Simulation summary

As₄Ba₃Ga₂ in Pnma
functional: HSEsol
computed direct band gap: 1.19 eV
computed energy gap including spin-orbit interaction: 1.01 eV
D_calc: 5.52 g/cm³
E_compound − E_competing phases: 9 meV per atom

As₄Se₅ in P2₁
functional: HSE06 hybrid DFT
computed direct band gap: 1.98 eV